Computed values

Formula, Space group, System, Functional, Conduction-band effective mass [m_0]
ordered GeS0.25Se0.75, Pm, -1% (001) biaxial strain, LDA, 0.23
SO2, P41212, -, r2SCAN+D3(BJ), 3.47